Calculated properties

compound  system  method  maximum eigenvalue of the atom's 3×3 on-site Hessian block (all other atoms frozen) [eV/Å²]  middle eigenvalue of the on-site force-constant matrix with all other atoms held fixed [eV/Å²]  self-force constant along the softest principal axis with the rest of the lattice frozen [eV/Å²]
Si  Al on a lattice site, charge -1, Td symmetry, atom: the defect's Al, with 4 Si as neighbours  DFT-r2SCAN  11.8  11.8  11.5